At the DFT-PBEsol level, Zn$_{2}$AgMgSe$_{4}$ [Ama2] shows an elastic-constant Debye temperature T$_{D}$ of 193.8 K. According to DFT-PBEsol, BaSrHg2Sb2 [P-3m1] (at 4 GPa) has a D(E) averaged from about 0.2 eV below to about 0.2 eV above E$_{F}$ of 0.331 states/eV per atom. According to DFT-PBEsol, Al$_{4}$Ni$_{2}$RuPt [Amm2] has a D(E) averaged from about 0.2 eV below to about 0.2 eV above E$_{F}$ of 0.430 states/eV per atom. According to DFT-r2SCAN, Co$_{2}$RhMgC [P4/mmm] (+2.25% biaxial strain parallel to (001), zero out-of-plane strain) has a total magnetic moment per atom of 0.47 μB/atom. At the PET-OMAD-S (machine-learned potential) level, Al$_{6}$Ga$_{2}$N$_{4}$Sb$_{3}$As [Cm] (+4.5% uniaxial strain parallel to [010]) shows an E$_{strain}$ of 13.50 meV atom⁻¹ and a uniaxial normal stress (compression negative) of 4.747 GPa. At the DFT-HSE06 level, La2TaPt4Si3 [P-4m2] shows a heat of formation of -1.13 eV per atom. According to WC, FeZr$_{2}$N [P6$_{3}$/mmc] has a D(E) averaged from about 0.2 eV below to about 0.2 eV above E$_{F}$ of 0.469 states/eV per atom, a spin polarization near E$_{F}$ of -6.78 % and a largest local spin magnetic moment μ$_{spin}$ of 1.187 μ_B. According to rVV10, Ru$_{2}$MnAs [P4/mmm] (spin-parallel state) has a cell volume per atom of 14.1 Å^3/atom.